Simulation summary

ωB97X-D3(BJ) gives the gas-phase reaction Ru(acac)2(CO) + C6H5OH → RuH(OC6H5)(acac)2(CO) (second reactant: a molecular model of a phenolic hydroxyl; surface modeled: an oxidised carbon mask, or a resist; acac: acetylacetonate) a Hirshfeld charge of Ru in the first reactant of 0.49 e, a H–O interatomic distance for the bond undergoing reaction in the second reactant of 0.96 angstrom and a H-O Mayer BO (reacting bond, reactant 2) of 0.96.